Computed values

We ran r2SCAN ΔSCF on r2SCAN+rVV10 geometries on a Sn atom (in C8H25N4Sn; bonded to 4 N, and to 2 O of the surface) of reacted Sn(NMe2)4 (turned into C8H25N4Sn (with H from the slab, on Hf and O)) on surface-hydroxylated m-HfO$_{2}$($\bar{1}$11) (2.3 OH_t and 2.3 OH_br per nm²) (coverage 0.76 per nm²) (remark: not checked against measurements; other products may be lower) and found that its core-level Sn 3d5/2 binding-energy shift (relative to Sn bonded to 4 N in gaseous Sn(NMe2)4) is 0.47 eV, its initial-state part of the Sn 3d5/2 shift (relative to Sn bonded to 4 N in gaseous Sn(NMe2)4) is 1.54 eV and its final-state (screening) part of the Sn 3d5/2 shift (relative to Sn bonded to 4 N in gaseous Sn(NMe2)4) is -1.07 eV. When a Sn atom (bonded to 4 N, and to O of the surface) of intact adsorbed Sn(NMe2)4 on amorphous InGaZnO$_{4}$ with 6.9 OH groups/nm² (coverage 0.86 per nm²) is calculated with HSE06 ΔSCF on r2SCAN+rVV10 geometries (remark: not checked against measurements; one small patch, and a learned potential made the glass; the surface is metastable, as it has a lower form; at best metastable, as a reacted form is lower), the core-level Sn 3d5/2 binding-energy shift (relative to Sn bonded to 4 N in gaseous Sn(NMe2)4) is 0.42 eV. When a Sn atom (in C6H20HfN3O3Sn; bonded to 3 O and N, and to 2 O of the surface) of the adsorbed product of the step Sn-O-H* + Hf(NMe2)4 → Sn-O-Hf(NMe2)3* + HNMe2 (earlier: SnCl4 binds at O-H and loses Cl as HCl, then H2O replaces the grafted group's Cl with OH, releasing HCl (three times)) on α-cristobalite SiO2(101) with 4.9 single silanols per nm² (coverage 0.61 per nm²) is calculated with r2SCAN ΔSCF on r2SCAN+rVV10 geometries (remark: not checked against measurements; the product may have lower forms; less sure, as electrons probably drifted into a level that the hole pulls down), the Sn 3d5/2 CLS relative to Sn coordinated to 4 Cl in an isolated SnCl$_{4}$ molecule is -2.15 eV and the screening term in ΔE$_{B}$(Sn 3d5/2) relative to Sn bound to 4 Cl in SnCl$_{4}$(g) is -0.69 eV. We ran r2SCAN ΔSCF on r2SCAN+rVV10 geometries on a surface Sn atom (bonded to F and 5 O; 1.9 Å below the surface's top heavy atom; one of 6 alike) of fluorinated rutile-type SnO$_{2}$(110) with 4.7 F/nm² in on-top sites and 4.7 F/nm² in bridge sites (remark: its lab check passed, but had no case like this) and found that its Sn 3d5/2 CLS relative to the substrate component is -0.10 eV, its Sn 3d5/2 initial-state shift vs. the substrate line is -0.41 eV and its final-state relaxation term in BE(Sn 3d5/2) − BE(substrate Sn 3d5/2) is 0.31 eV. We ran r2SCAN ΔSCF on r2SCAN+rVV10 geometries on a Sn atom (in C6H18N3Sn; bonded to 3 N, and to Rh of the surface) of reacted Sn(NMe2)4 (split into C6H18N3Sn (on Rh) and C2H6N (on Rh)) on bare (111)-oriented rhodium surface (coverage 1.01 per nm²) (remark: not checked against measurements; other products may be lower) and found that its core-level Sn 3d5/2 binding-energy shift (relative to Sn bonded to 4 N in gaseous Sn(NMe2)4, after adding the adsorbate-free surface's work function) is -0.70 eV, its initial-state part of the Sn 3d5/2 shift (relative to Sn bonded to 4 N in gaseous Sn(NMe2)4, after adding the adsorbate-free surface's work function) is 1.63 eV and its final-state (screening) part of the Sn 3d5/2 shift (relative to Sn bonded to 4 N in gaseous Sn(NMe2)4, after adding the adsorbate-free surface's work function) is -2.33 eV. When a Sn atom (bonded to 3 Ru of the surface) of reacted SnCl4 (split into Sn (on Ru) and 4 × Cl (on Ru)) on bare (0001)-oriented ruthenium surface (coverage 0.99 per nm²) is calculated with PBEsol ΔSCF on r2SCAN+rVV10 geometries (remark: not checked against measurements; other products may be lower), the Sn 3d5/2 binding energy shift relative to Sn bonded to 4 Cl in gas-phase SnCl$_{4}$, with the work function of the adsorbate-free surface added is -5.01 eV. When a Sn atom (in C6H19N3Sn; bonded to 3 N, and to Si of the surface) of reacted Sn(NMe2)4 (split into C6H19N3Sn (with H from the slab, on Si) and C2H6N (on Si)) on OH- and H-passivated Si(100)-2×1 (one of each per dimer, OH lining one side of the row and H the other) (coverage 0.85 per nm²) is calculated with HSE06 ΔSCF on r2SCAN+rVV10 geometries (remark: not checked against measurements; other products may be lower), the core-level Sn 3d5/2 binding-energy shift (relative to Sn bonded to 4 N in gaseous Sn(NMe2)4) is -0.37 eV. When a Sn atom (in C4H12N2Sn; bonded to 2 N, and to 4 W of the surface) of reacted Sn(NMe2)4 (split into C4H12N2Sn (on W) and 2 × C2H6N (on W)) on bare (110)-oriented tungsten surface (coverage 0.88 per nm²) is calculated with PBEsol ΔSCF on r2SCAN+rVV10 geometries (remark: not checked against measurements; other products may be lower), the core-level Sn 3d5/2 binding-energy shift (relative to Sn bonded to 4 N in gaseous Sn(NMe2)4, after adding the adsorbate-free surface's work function) is -1.25 eV.